Compound & Space group & Method & DOS near E$_F$ (about ±0.2 eV) [states/eV per atom] \\
\hline
intermetallic La$_4$Ru$_3$Cu & Pmm2 & optB88-vdW & 0.539 \\